DFT results

HfPtS2Te2, 2D sheet, +0.75% uniaxial strain along a shortest lattice vector by DFT (PBE) => calculated band gap 0.0 eV